Sr2Sb2O7 weberite
functional: TM
volume: 13.7 Å³ per atom

PbCu2O3 in Cmmm
functional: DFT-r2SCAN
volume: 13.7 Å³ per atom